Simulation summary

Co2Pd3Zn4 in I4/mmm / r²SCAN (remark: the magnetic order is undecided) / magnetization M 0.4 μB per atom
MgFeHfVO<sub>6</sub> in R3, #146, start: HSE06 / G0W0 from HSE06 / E<sub>g</sub> (G0W0/HSE06) 2.80 eV / minimum spin-conserving direct band gap (HSE06+G0W0) 2.91 eV / splitting between majority- and minority-spin conduction band edges in HSE06-based G0W0 1.81 eV / valence band edge spin splitting (HSE06+G0W0) 1.74 eV
ZrAs2Se5 in C2 / r²SCAN+rVV10 / calculated direct band gap 1.03 eV
HfFeGa in P-62m, #189 / r²SCAN / theoretical density 10.44 g cm⁻³ / cohesive energy E<sub>c</sub> 4.97 eV/atom / DOS(E<sub>F</sub>) 0.449 per eV per atom
Cu<sub>2</sub>TiO<sub>3</sub> in C2/m, #12 / r²SCANh / calculated direct band gap 1.63 eV / theoretical density 5.39 g cm⁻³ / energy relative to competing phases 65 meV atom⁻¹
half-Heusler CoMnTe, (1 1 1) surface / r²SCAN / surface energy per unit area 1.1 J/m²
La<sub>4</sub>GdO<sub>7</sub> in Cm, #8 / HSE / calculated electronic band gap 1.2 eV
SrSn<sub>2</sub>Se<sub>5</sub> in Pccn, #56 / r²SCAN+rVV10 / calculated direct band gap 1.27 eV